First-principles data

HISS predicts that O vacancy in a-InGaZnO$_4$ (E$_F$ at CBM, ½O$_2$ as reference state, 168-atom structure no. 7) (remark: a learned potential made the glass; not checked against measurements) has a formation energy at the most stable site (charge +2) of 2.74 eV and a formation energy at the most stable site (charge 0) of 2.88 eV.